Calculated properties

Ba2LaRuO6 (R-3); B1WC (remark: not the ground state); net moment 0.3 μB per atom
NdCuSi (P63/mmc); HSE06; net moment 1.0 μB per atom